## MnPd₃Sb (manganese palladium antimonide) (P4/mmm, #123)
r²SCAN results
per-atom electron population of the occupied Mn(3d) states: 5.5
occupied Mn 3d band centre relative to EF: -3.29 eV
per-atom electron population of the occupied Pd(4d) states: 9.4
occupied Pd 4d band centre relative to EF: -3.13 eV
per-atom electron population of the occupied Sb(5s) states: 1.6
occupied Sb 5s band centre relative to EF: -10.23 eV